Calculated properties

1. half-Heusler HfPdSn (space group No. 216): AM05 enthalpy of formation -0.74 eV per atom